{"compound": "F/Si(100) at a coverage of 3.4 nm⁻² (substrate initially bare with p(2×2) buckled dimers)", "system": "recoil ejection of SiF from the surface, kick along the outward normal to the group SiF as a whole, which has 3 Si-Si bonds to the surface and whose Si lies 1.52 Å below the highest atom, 1.18 nm² cell at 0 K", "method": "r²SCAN molecular dynamics", "remark": "not checked against measurements", "residual outward E_trans of escaped SiF (est., E_recoil = 8.549 eV) [eV]": 0.08, "residual outward E_trans of escaped SiF (est., E_recoil = 9.019 eV) [eV]": 0.61}